First-principles data

GaInAlB3N3P3 (space group P3) by BLYP (remark: doubtful: it includes the strain energy of another functional's geometry) → ΔH_mix relative to Al2GaB3N3P3 (P31m) and In2GaB3N3P3 (P31m) -6.342 meV/atom